Computed values

According to RPBE//rev-vdW-DF2, CH<sub>2</sub>CH(CH)O* → CH<sub>2</sub>CH(C)O* + H* on Rh(211) has an activation barrier relative to the adsorbed reactant of 0.48 eV.
According to rev-vdW-DF2, MoOCl(a) → MoCl(a) + O(a) on the Si-terminated (112) face of the tetragonal polymorph of MoSi<sub>2</sub> (remark: this method missed its lab check) has an activation barrier relative to the adsorbed reactant of 1.03 eV.
According to r²SCAN+rVV10//rev-vdW-DF2, N<sub>2</sub>H<sub>4</sub>* dissociation to 2 NH<sub>2</sub>* on Mo(110) pre-covered with 10.7 F atoms/nm² (1.12 nm² cell) (remark: the same calculation in rev-vdW-DF2 missed its lab check on clean surfaces' barriers; the layer has a lower arrangement that the search missed) has an activation barrier relative to the adsorbed reactant of 0.71 eV, an activation barrier for the back reaction starting from separately adsorbed products of 3.12 eV and a transition-state destabilisation relative to the clean surface, both energies referenced to the gas (positive = less stable) of 0.03 eV.
At the r²SCAN+rVV10//rev-vdW-DF2 level, the reaction chain-C6* → 2 CCC* on Ru(10-15) (chain-C6: a chain of bare carbon atoms) (remark: the same calculation in rev-vdW-DF2 missed its lab check) shows an activation barrier relative to the adsorbed reactant of 1.24 eV.
According to optB88-vdW//rev-vdW-DF2, PFO* → PO* + F* on Ir(111) (remark: the same calculation in rev-vdW-DF2 missed its lab check) has an activation barrier relative to the adsorbed reactant of 0.95 eV.
According to optB88-vdW//rev-vdW-DF2, the reaction CF3C(O)CC(CF)O* → CC(O)CC(CF3)O* + F* on Al-terminated θ-CuAl2(001) (remark: the same calculation in rev-vdW-DF2 missed its lab check; the surface itself rearranges) has an activation barrier relative to the adsorbed reactant of 0.28 eV.
At the RPBE//rev-vdW-DF2 level, the reaction Ti(N(CH3)2)3(Cp)* → Ti(N(CH3)2)3* + (Cp)* on Si-terminated C54-TiSi2(111) (remark: a much lower path may exist; DFT didn't follow the whole path; the reactant is unbound in this method, so this means little) shows an activation barrier relative to the adsorbed reactant of 1.32 eV.
According to RPBE//rev-vdW-DF2, bond cleavage in MoOBr<sub>2</sub>* yielding MoOBr* and Br* on the Mo/N-terminated (001) facet of β-phase Mo<sub>2</sub>N has an activation barrier relative to the adsorbed reactant of 0.40 eV.
According to rev-vdW-DF2, Si<sub>3</sub>H<sub>8</sub>(a) → SiH<sub>3</sub>SiH<sub>2</sub>SiH<sub>2</sub>(a) + H(a) on the Si-terminated (112) face of the tetragonal polymorph of WSi<sub>2</sub> (remark: this method missed its lab check) has an activation barrier relative to the adsorbed reactant of 0.26 eV and a TS energy vs. gas-phase reactant of -0.28 eV.
At the RPBE//rev-vdW-DF2 level, the surface reaction AlFI<sub>3</sub>* → AlI<sub>3</sub>* + F* on the Al-terminated γ-TiAl(110) surface (remark: the path may rise further; only an estimate, as no saddle converged; a reactant or product has no intact minimum; further bonds break past the saddle) shows an activation barrier relative to the adsorbed reactant of 1.03 eV.
At the RPBE//rev-vdW-DF2 level, the surface dissociation step TiHF* + * → TiF* + H* on N/Ti-terminated TiN(100) shows an activation barrier relative to the adsorbed reactant of 1.57 eV.
According to RPBE//rev-vdW-DF2, TaI<sub>2</sub>(ads) → TaI(ads) + I(ads) on Al-terminated Al<sub>3</sub>Ta(110) has an activation barrier relative to the adsorbed reactant of 0.61 eV.